DFT results

- gas-phase reaction B(SMe)3 → B(SMe)2 + SMe: PBE0-D3(BJ) d_reactant(B-S), leaving ligand 1.798 Å, total Wiberg-Mayer bond order to the leaving ligand 1.25, relaxed bond force constant k_relaxed for the bond that dissociates 318 N/m, net charge on the dissociating ligand in the undissociated reactant from Bader analysis -0.57 e, electronic dissociation energy to unrelaxed fragments 426 kJ mol⁻¹
- gas-phase reaction BMe2(StBu) → BMe2 + StBu: PBE0-D3(BJ) d_reactant(B-S), leaving ligand 1.785 Å, total Wiberg-Mayer bond order to the leaving ligand 1.39, relaxed bond force constant k_relaxed for the bond that dissociates 322 N/m, net charge on the dissociating ligand in the undissociated reactant from Bader analysis -0.61 e, electronic dissociation energy to unrelaxed fragments 453 kJ mol⁻¹